Computed values

With B3LYP-D4/C-PCM with no outer waters, we obtain for the aqueous species Ga(C6H4O2)3³⁻ (octahedral, singlet, ligand bound by 6 phenolic O; ligand, in any protonation state: catecholate) a zero-point energy of 680.6 kJ/mol and a Ga coordination number of 6.